According to PET-OMat-S (machine-learned potential), Ba<sub>2</sub>Cu<sub>6</sub>In in P-3m1 has a volume of 21 Å³ per atom.
According to PBEsol+DMFT, GaCoF6 in R-3 (+1.5% uniaxial strain along [0001], other dimensions held) has a largest lasting moment of a d shell in the paramagnet of 3.821 μB and a largest instantaneous moment of a d shell of 3.842 μB.
According to MS1, ScZrCoZn in P4mm has a net magnetic moment of 0.2 μB per atom.
At the DFT-r2SCAN level, Sr<sub>2</sub>Ca<sub>2</sub>AsBiO in I4mm (+3% biaxial strain in the (110) plane, other dimensions held) (remark: doubtful) shows a hole mass (harmonic mean over directions) of 0.315 m_e.
According to DFT-PBEsol, Ba<sub>2</sub>MnP<sub>2</sub>O<sub>8</sub> in C2/m (+0.8% biaxial strain in the (001) plane) has a largest spin moment on one atom of 4.190 μB, an energy relative to the unstrained cell of 0.919 meV/atom and a mean in-plane stress, positive in tension of 1.127 GPa.
At the DFT-PBEsol level, Cr<sub>2</sub>TiTe<sub>2</sub>Se<sub>2</sub> in Cm shows a volume of 21 Å³ per atom.
According to rSCAN, GaAlSTeSe in P1 (-1% biaxial strain in the (100) plane) has a volume of 26 Å³ per atom.
At the HSE06+D3 level, TiSn<sub>2</sub>S<sub>3</sub>Se<sub>3</sub> in R3 (+1% uniaxial strain along [11-20]) shows a volume of 24 Å³ per atom.
At the DFT-r2SCAN level, La<sub>3</sub>Mg<sub>4</sub>Y in P4/mmm (remark: doubtful) shows a density of states within about 0.2 eV of the Fermi level of 1.068 states/eV per atom.
At the DFT (LDA) level, ordered K<sub>2</sub>LiAl<sub>0.5</sub>Ga<sub>0.5</sub>P<sub>2</sub> in I222 shows a theoretical band gap of 1.5 eV.
According to DFT-r2SCAN, MgCd2Sc6Al3 in C2/m has a bulk modulus of 74 GPa.
According to BEEF-vdW, NbMn<sub>2</sub>Ga in Fm-3m (on the lattice of MoMn2Ga) has a net magnetic moment of 0.5 μB per atom.